Computed values

With HSE06 hybrid DFT, we obtain for PbSnTe2 (space group R-3m, rhombohedral) a theoretical smallest direct gap of 0.613 eV. Calculations on ordered Hf0.5Zr0.5Se2 (space group I-4m2, tetragonal) (+3% uniaxial strain along [001], other dimensions held) with DFT (PBEsol) (remark: without LO-TO splitting) yield a top optical phonon of 205 cm⁻¹. Calculations on a sheet of SnPtSe4 (+2% biaxial strain in its plane) with DFT-LDA yield a theoretical band gap of 0.86 eV. With DFT (PBE), we obtain for C5MoSi2Ti2 (space group R3m, rhombohedral) (-0.5% biaxial strain in the (10-10) plane) a volume of 12.0 Å³ per atom. Calculations on AgOSY (space group Pmm2, orthorhombic) (on the lattice of KYOS) with DFT (PBEsol) yield a theoretical band gap of 0.00 eV. Experiment gives CrN (fcc, Fm-3m) a density of 6.12 g/cm³. Calculations on CrN (chromium nitride) (space group I4/mmm, tetragonal) with DFT (PBEsol) yield a lattice constant a of 2.884 Å, a lattice constant c of 4.059 Å, a density of 6.492 g/cm³ and a mean distance to the nearest neighbour of 2.030 Å. With PET-OMAD-S (machine-learned potential), we obtain for WTeSe6 (space group R-3) a lowest optical phonon at the zone centre (negative if imaginary) of 61.81 cm⁻¹. Calculations on alpha-cristobalite silica (space group P41212, tetragonal) with MACE-MPA-0+D3(BJ) (machine-learned potential) yield an energy relative to the P3221 structure of 11.16 meV/atom.